Computed values

compound; space group; system; method; remark; result
Br3Cl5Sr4; Pm, #6; -; r²SCAN; doubtful; reciprocal of the direction-averaged inverse hole effective mass 1.880 mₑ
Cu2In2Ni2TiZr; P-4m2, #115; -; r²SCAN; -; "theoretical density 8.429 g/cm3; mean nearest-neighbour (NN) spacing 2.670 Å; lattice parameter a 4.394 Å; c lattice constant 6.257 Å; average distance from the Ni site to its 14 nearest neighbors 2.876 Å"
Be2Cd3Te5; I-4m2, #119; -; GGA-PBEsol; -; ε(0) 11.0
Cu4MgNb; F-43m, #216; -; optPBE-vdW; -; "electronic density of states near the Fermi level (within about 0.2 eV) 0.877 states/eV per atom; G_VRH 52.16 GPa; isotropic Young's modulus in the Voigt–Reuss–Hill (VRH) scheme 137.2 GPa; c11 175.5 GPa; c12 97.23 GPa; c44 63.24 GPa"
AgIr7; P4/mmm, #123; -0.5% biaxial strain in the (110) plane; GGA-PBEsol; -; lowest Γ-point phonon frequency excluding acoustic modes (imaginary reported as negative) 52.99 cm⁻¹
AlGaN3Sc; I4mm, #107; +1.6% uniaxial strain along [001]; vdW-DF-C09; -; "ΔE vs. the undeformed cell 2.107 meV atom⁻¹; σ_uniaxial (tensile > 0) 4.207 GPa"
AlH5K2; P4/mmm, #123; -; HISS; -; lowest Γ-point phonon frequency excluding acoustic modes (imaginary reported as negative) 100.7 cm⁻¹
MgYAuGa; F-43m; +1% uniaxial strain along [110]; r²SCAN; without LO-TO splitting; top zone-centre optical mode 213 cm⁻¹